r²SCAN gives the Co-Ni-Pd compound CoNi₁₄Pd [Amm2, #38] a mean atoms-in-molecules (AIM) charge on Co of 0.26 e, a mean atoms-in-molecules (AIM) charge on Ni of 0.01 e and a mean atoms-in-molecules (AIM) charge on Pd of -0.43 e. r2SCAN+rVV10 gives C₂₀H₂₀S₂ [P1̄, #2] a mean atoms-in-molecules (AIM) charge on C of -0.03 e, a mean atoms-in-molecules (AIM) charge on H of 0.01 e and a mean atoms-in-molecules (AIM) charge on S of 0.22 e. r2SCAN+rVV10 gives Ba₃TeS₂ [P3̄m1, #164] a mean atoms-in-molecules (AIM) charge on Ba of 1.44 e, a mean atoms-in-molecules (AIM) charge on Te of -1.38 e and a mean atoms-in-molecules (AIM) charge on S of -1.47 e. r²SCAN predicts that RhCu5Au2 [I4/mmm] has a mean atoms-in-molecules (AIM) charge on Rh of -0.38 e, a mean atoms-in-molecules (AIM) charge on Cu of 0.20 e and a mean atoms-in-molecules (AIM) charge on Au of -0.31 e. r²SCAN predicts that Zr₄ZnC₂S [P6̄m2, #187] has a mean atoms-in-molecules (AIM) charge on Zr of 1.72 e, a mean atoms-in-molecules (AIM) charge on Zn of -1.04 e, a mean atoms-in-molecules (AIM) charge on C of -2.21 e and a mean atoms-in-molecules (AIM) charge on S of -1.40 e. r²SCAN gives Pt4BiP [C2/m] a mean atoms-in-molecules (AIM) charge on Pt of -0.34 e, a mean atoms-in-molecules (AIM) charge on Bi of 0.96 e and a mean atoms-in-molecules (AIM) charge on P of 0.41 e. r²SCAN gives the V-W-Mo compound VW₂Mo₂ [C2/m, #12] a mean atoms-in-molecules (AIM) charge on V of 0.73 e, a mean atoms-in-molecules (AIM) charge on W of -0.23 e and a mean atoms-in-molecules (AIM) charge on Mo of -0.13 e. r²SCAN predicts that the lithium strontium copper phosphide LiSr₂CuP₂ [P6̄m2, #187] has a mean atoms-in-molecules (AIM) charge on Li of 0.84 e, a mean atoms-in-molecules (AIM) charge on Sr of 1.41 e, a mean atoms-in-molecules (AIM) charge on Cu of -0.04 e and a mean atoms-in-molecules (AIM) charge on P of -1.81 e. r²SCAN gives the Co-Rh-Al compound CoRh₄Al₅ [P4/mmm, #123] a mean atoms-in-molecules (AIM) charge on Co of -1.87 e, a mean atoms-in-molecules (AIM) charge on Rh of -2.11 e and a mean atoms-in-molecules (AIM) charge on Al of 2.06 e. r2SCAN+rVV10 predicts that the strontium silver bismuth chloride SrAgBiCl₆ [P3̄1c, #163] has a mean atoms-in-molecules (AIM) charge on Ag of 0.67 e, a mean atoms-in-molecules (AIM) charge on Sr of 1.63 e, a mean atoms-in-molecules (AIM) charge on Bi of 1.73 e and a mean atoms-in-molecules (AIM) charge on Cl of -0.67 e. r²SCAN gives the rubidium lanthanum oxide RbLaO₂ [P6₃/mmc, #194] a mean atoms-in-molecules (AIM) charge on Rb of 0.80 e, a mean atoms-in-molecules (AIM) charge on La of 2.05 e and a mean atoms-in-molecules (AIM) charge on O of -1.42 e. r2SCAN+U gives Cr5(PO4)4 [P-1] a mean atoms-in-molecules (AIM) charge on Cr of 1.71 e, a mean atoms-in-molecules (AIM) charge on P of 3.88 e and a mean atoms-in-molecules (AIM) charge on O of -1.51 e.